Computed values

Formula & Space group & Case & Method & Remark & Result \\
\hline
ZnHg3P8 & C2/m & +1.5% biaxial strain in the (100) plane & HSE06+D3(BJ) & doubtful: a label or description may not fit the structure that was computed & density of states within about 0.4 eV of the Fermi level 0.126 states/eV per atom \\
Mg2GaSbN4 & Pmn21 & - & DFT (r2SCAN) & - & volume 12.8 Å³ per atom \\